According to HSE06, an aluminum substitutional on gallium in tetragonal Hf₂FeIr₂CoGa₂ in No. 115 (25% Al substitution) has a density of states within about 0.4 eV of the Fermi level of 0.114 states/eV per atom, a spin polarisation near the Fermi level of 90.63 %, a net spin moment of the cell of 2.001 μB and a largest spin moment on one atom of 1.589 μB.

At the LDA level, a (110) slab of MgZnTe₂ (thickness: approx. 11 Å) shows an ionization potential of 5.66 eV.

According to vdW-DF-cx, the (100) surface of Zn2TaN3 in Cmc21 (14.6 Å film) has an electron affinity of 3.40 eV.

According to LAK, NbRh in P4/mmm has a density of states within about 0.4 eV of the Fermi level of 0.854 states/eV per atom.

At the HSE12 level, a neutral carbon-on-nitrogen antisite (next to 6 Zr) in rhombohedral Zr₄NbCN₄ in No. 166 (supercell size: 30 atoms) shows a density of states within about 0.4 eV of the Fermi level of 0.237 states/eV per atom.

At the r2SCAN level, rhombohedral FrOsF₆(112̄0) surface in No. 148 (film 4.0 angstroms in thickness) shows a mean distance to the nearest neighbour of 2.045 Å, a distance between the film's outermost nuclei of 2.925 Å and a shortest distance between two atoms of 1.886 Å.

At the PBEsol level, a fluorine substitutional on oxygen (site 5 of 5) in triclinic U₃H₂O₁₀ in No. 2 (on 1 of 20 sublattice sites) shows a net spin moment of the cell of 1 μB and a largest spin moment on one atom of 0.504 μB.

According to HSE06, hexagonal Ti₂RuAl₃ in No. 194 (remark: doubtful: it includes the strain energy of another functional's geometry) has a formation energy of -0.57 eV/atom.

According to r2SCAN+SOC, orthorhombic Sr₃Mg₃In₈ in No. 71 has a density of states within about 0.4 eV of the Fermi level of 0.325 states/eV per atom.

At the PBEsol level, orthorhombic Ta₂NbHfO₈ in No. 47 shows a formation energy of -2.88 eV/atom.

At the PBEsol+D3(BJ) level, a neutral fluorine interstitial in tetragonal BeH₂ in No. 122 (vs. pure elements, 48 atoms/cell) (remark: doubtful: it includes the strain energy of another functional's geometry) shows a formation energy of -2.29 eV.

According to LDA, a copper substitutional on aluminum (11-fold site) in rhombohedral Ni₆ZnAl₈ in No. 148 (on 1 of 16 sublattice sites) (remark: doubtful: it includes the strain energy of another functional's geometry) has a substitution energy of 1.44 eV.

At the vdW-DF-C09 level, tetragonal Hf₅MoRu₄(101) surface in No. 123 (film 12.6 angstroms in thickness) shows a work function of 3.35 eV.

At the HSE06 level, orthorhombic NiCu₃(001) surface in No. 59 (film 17.2 angstroms in thickness) shows a calculated band gap of 0.00 eV. When bulk Cu0.75Ni0.25 (alloy, Fm-3m) is measured, the band gap is 0 eV (metallic, no gap).

According to PBEsol, monoclinic Cs₂SrZn₂S₄(010) surface in No. 12 (film 8.1 angstroms in thickness) has an ionization potential of 4.17 eV.

At the r2SCAN level, tetragonal Pd₄NiPt₄ in No. 139 (remark: doubtful) shows an energy of mixing from Pd4Ni5 and Pd4Pt5 in the I4/mmm structure of -25.00 meV/atom.